DFT results

Within PBEsol, trigonal AlCMoTi in P-3m1 (2 GPa) is found to have a mean density of states in a window of roughly ±0.2 eV centred on E<sub>F</sub> of 0.303 states/eV per atom.
L21 AlFe<sub>2</sub>Ta was studied in PBEsol, where its K<sub>0</sub> equals 239 GPa.